## NiCuAl (P-3m1)
r²SCAN results
formation energy: -0.38 eV per atom

## BaGaN (P4/nmm)
r²SCAN+rVV10 results
formation energy: -0.63 eV per atom

## As2H2O6Zr (P-3m1)
the RPA on parting layers (on PBEsol's orbitals, with r²SCAN+D4's spacing and relaxation) results
exfoliation energy by the RPA: 13.3 meV/Å²

## monoclinic Al2Lu4O9, compare: mixture
BEEF-vdW results
formation energy in BEEF-vdW: -3.388 eV per atom
spread of the formation energy over BEEF-vdW's ensemble: 0.328 eV per atom
spread of the energy above the mixture of its competing phases: 16 meV per atom
share of the ensemble in which it lies below the mixture of its competing phases: 8 %

## EuO(NO3) (Aem2)
r²SCAN+rVV10 results
formation energy: -1.60 eV per atom

## Ag2HgSe2SiTe2 (C2), (100) slab
RPBE results
remark: relaxed again to a volume 12% larger than its try's
adsorption energy of H by RPBE: 0.83 eV

## Ac4Pt3Te (P6_3/mmc), neutral missing tellurium atom (VTe), Te-rich
r²SCAN+rVV10 results
formation energy: 4.07 eV

## H48Mn8Na7PdSr8 (P1)
HSE06 results
volume: 11.4 Å³ per atom